Crystal & Space group & Functional & Result \\
\hline
Li2Sc4HfV2N8 & Pc & r²SCAN & density 5.54 g/cm³; energy above competing phases 106 meV/atom; cohesive energy 5.97 eV/atom; states at Fermi level 0.15 per eV per atom \\
NiIn2Sb3 & P2 & r2SCAN+rVV10 & formation energy -0.18 eV per atom \\